Computed values

crystal	space group	case	method	result
L10 CuAu	P4/mmm	Cu-site W, 1 of 16 replaced	rev-vdW-DF2	DOS near E_F (about ±0.4 eV) 0.374 states/eV per atom
ZrNi4Ag	F-43m	neutral Ag vacancy, 24-atom cell	DFT (r2SCAN)	DOS near E_F (about ±0.4 eV) 0.755 states/eV per atom
TiHf5C3N3	P3m1	-	optPBE-vdW	DOS near E_F (about ±0.4 eV) 0.255 states/eV per atom
GaPd2Mn	P4/mmm	Pd-site Zn, 1 of 16 replaced	DFT (r2SCAN)	DOS near E_F (about ±0.4 eV) 0.435 states/eV per atom; spin polarization P close to the Fermi level -30.62 %; M_tot per cell 34.21 Bohr magnetons; largest single-site spin moment (m_max) 4.059 Bohr magnetons
SnMo6Se8 Chevrel phase	-	-	mBEEF	DOS near E_F (about ±0.4 eV) 0.449 states/eV per atom
Hf2ZrNbN4	P4/mmm	neutral N vacancy (next to 2 Hf, 2 Nb and 2 Zr), 32-atom cell	OFR2	DOS near E_F (about ±0.4 eV) 0.355 states/eV per atom
Al4Ga4N5As3	Cm	neutral Ga vacancy defect (next to 2 N), supercell of 32 atoms	r2SCAN+SOC	DOS near E_F (about ±0.4 eV) 0.148 states/eV per atom
Ir4La2AsP3	P-4m2	-	HISS	DOS near E_F (about ±0.4 eV) 0.277 states/eV per atom
AuIr3Y2Si4	C222	Si-site Ge (site 2 of 3), 1 of 12 replaced	SOGGA	DOS near E_F (about ±0.4 eV) 0.524 states/eV per atom
Ag3Au2La4	P-3m1	-	DFT (r2SCAN)	DOS near E_F (about ±0.4 eV) 0.707 states/eV per atom
Ru3NbGe2	P4/mmm	neutral Ru vacancy defect (13-fold site), supercell of 24 atoms	HSEsol	DOS near E_F (about ±0.4 eV) 0.483 states/eV per atom
Al5CoSc	P4/mmm	-	hybrid DFT (HSE06)	DOS near E_F (about ±0.4 eV) 0.252 states/eV per atom
In3Ni2	P-3m1	-	DFT (PBEsol)	DOS near E_F (about ±0.4 eV) 0.339 states/eV per atom
Ti5TaC4Si2	P-3m1	neutral Ta vacancy defect, supercell of 48 atoms	DFT (PBEsol)	DOS near E_F (about ±0.4 eV) 0.302 states/eV per atom
AgPd14Hf	P4/mmm	neutral Pd vacancy defect (site 2 of 5), supercell of 32 atoms	optB86b-vdW	DOS near E_F (about ±0.4 eV) 1.120 states/eV per atom
SrPd4Ag	F-43m	neutral Pd vacancy, 24-atom cell	HSEsol	DOS near E_F (about ±0.4 eV) 0.494 states/eV per atom